Calculations on a random distribution of Co on the Cu sublattice of Cu (Fm3̄m) (12.0 defects per 100 lattice sites, initialized ferromagnetically) with LDA on PBEsol geometries (remark: from only two cells) yield a mean absolute local magnetic moment of 0.14 μB and a largest absolute magnetic moment on any atom of 1.40 μB.